Simulation summary

| Formula | System | Method | Remark | Result |
|---|---|---|---|---|
| CuCl2(001) | reaction Cu* + NMe3(g) → Cu(NMe3)* at a top Cu atom (originally bonded to 4 Cl), periodic surface cell, 1.67 nm² in area | r²SCAN+rVV10 | not checked against measurements; a lower magnetic state may exist; a state may be metastable | energy of reaction for ligand uptake -0.42 eV |
| reaction InF2Cl(g) + e⁻ → InF2⁺(g) + Cl(g) + 2e⁻ | - | r²SCAN-D4//ωB97X-D3(BJ) | not checked against measurements | thermochemical threshold Eth(0 K) 12.62 eV |
| wurtzite GaN | aluminum at the gallium position, charge 0, atom: Ga with 4 N at 1.95 Å, 3.2 Å from the defect | r²SCAN | - | ground-state Bader charge of Ga 1.61 e; Δq_Bader(Ga) relative to the pristine bulk 0.00 e |
| α-cristobalite SiO2(101) with 4.9 single silanols per nm² | etch step (*O)2(*S)SiF + HCl(g) → (*O)2SiClF + *SH (HCl breaking the Si-S back bond; S in place of one of the site's O neighbours), 1.63 nm² cell | HSE06-D3(BJ)//r²SCAN+rVV10 | - | calculated gap between the highest occupied and lowest unoccupied levels of the thin slab before reaction, including surface states 6.44 eV; vacuum-aligned HOMO level of the starting slab -7.87 eV; slab conduction band minimum (CBM) including surface states, relative to vacuum, before reaction -1.43 eV; calculated thin-slab bandgap (transition state, surface states included) 5.42 eV; calculated thin-slab energy gap with the products still on the surface, taking surface states into account 6.33 eV |
| hydroxylated monoclinic HfO2(001), with 7.6 bridging OH per nm² | reaction O-H* + MoO2Cl2 → O-MoO2Cl* + HCl (first ligand exchange), 1.06 nm² cell | r²SCAN+rVV10 | not checked against measurements | reactant adsorption energy (negative if bound) -2.10 eV; overall reaction energy, from separated reactants to separated products -1.43 eV; energy of reaction from isolated reactants to adsorbed products, before any product desorbs -1.81 eV; E_des of the gaseous product 0.38 eV |
| underdense amorphous InGaZnO4 of density 4.75 g/cm³ | O atom (neighbours Zn at 1.89 Å (which has 3 O), Ga at 1.92 Å (4 O), Ga at 2.13 Å (5 O), In at 2.22 Å (5 O); 1.81 Å from the defect) at an O vacancy (charge +2; the missing O was bonded to 1 In, 1 Ga and 2 Zn; nearest metals Zn at 2.0 Å, Ga at 2.1 Å, Zn at 2.1 Å, In at 2.9 Å and Zn at 3.1 Å), 1 eV broadening, energies calibrated against the measured ZnO peak | r²SCAN with half a core hole | such values missed their lab check; a learned potential made the glass | O K-edge absorption onset at a cross section of 0.25 Mb 532.45 eV; O K-edge XAS centroid (528–548 eV) 539.22 eV; O K-edge NEXAFS peak position (1st of 4) 534.0 eV; O K-edge photoabsorption peak location (no. 2 of 4) 538.2 eV; energy of the 3rd of 4 absorption maxima at the oxygen K edge 541.4 eV; energy of the 4th of 4 peaks in the oxygen K-edge X-ray absorption spectrum 544.8 eV |
| Ru(0001) with a quarter monolayer of atomic oxygen adsorbed at hcp hollows in a (2×2) arrangement | C atom (bonded to 3 H and C; C-C 1.53 Å) of intact adsorbed SiMe3(NEt2), coverage 0.99 × 10¹⁴ cm⁻² | PBEsol ΔSCF on r²SCAN+rVV10 geometries | not checked against measurements | core-level C 1s binding-energy shift (relative to C bonded to 3 H and C in gaseous SiMe3(NEt2), after adding the adsorbate-free surface's work function) -0.77 eV |
| slab model of the monoclinic Hf0.5Zr0.5O2 (111) surface (P21/c, free-standing, 5 cation layers) | interleaved Hf and Zr planes, top and bottom surfaces each with 5 H2O adsorbed per 49 Å² cell | r²SCAN+rVV10 | not checked against measurements; some molecules are loosely bound and turn easily; sensitive to the arrangement of H | mean cation q_Bader (cation layer 1 from the higher-E_vac face) 2.67 e; mean cation q_Bader (cation layer 2 from the higher-E_vac face) 2.66 e; mean cation q_Bader (cation layer 3 from the higher-E_vac face) 2.66 e; mean cation q_Bader (cation layer 4 from the higher-E_vac face) 2.66 e; mean cation q_Bader (cation layer 5 from the higher-E_vac face) 2.68 e |